DFT results

crystal	case	functional	remark	latent heat of sublimation at 298 K [kJ/mol]
solid Pd(C9H5F5NO)2 (C9H5F5NO has SMILES [O-]C(=Cc1ccccn1)C(F)(F)C(F)(F)F)	crystal of discrete molecules packed in P21/c, 2 f.u. in the primitive cell	rev-vdW-DF2	this method missed its lab check on differences between like compounds; this functional's sublimation energies depend on the pseudopotentials	151.9
solid Ir(C5Me5)(cod)	molecular crystal, space group P21/c, Z = 4 in the primitive cell, hypothetical structure based on the Co analogue	r²SCAN+rVV10//rev-vdW-DF2	the same calculation in rev-vdW-DF2 missed its lab check on differences between like compounds	112.7
sublimation 1/2 Ag2(C10H19N2)2(s) → AgC10H19N2(g) (C10H19N2 has SMILES CC(C)(C)N=C1CCC(C)(C)[N-]1)	crystal of discrete molecules packed in P21/c, 2 f.u. in the primitive cell	r²SCAN+rVV10//rev-vdW-DF2	the same calculation in rev-vdW-DF2 missed its lab check on differences between like compounds	270.9